crystal  space group  case  theory  result
Sr2Ni2ScO4Cl2F  Cmcm, orthorhombic  -  r²SCAN+rVV10  density-of-states mass of the electrons 3.19 mₑ; density-of-states mass of the holes 5.64 mₑ; electrons' least distance to the next band, among the states near their edge 0.06 eV; electron mass in the lightest direction 2.17 mₑ; distance from the electrons' edge to the other spin's 0.00 eV; electrons' distance to the next band at their edge 0.09 eV
La5RhSn4  Cmcm  (010) surface  r2SCAN  surface energy 0.64 J/m2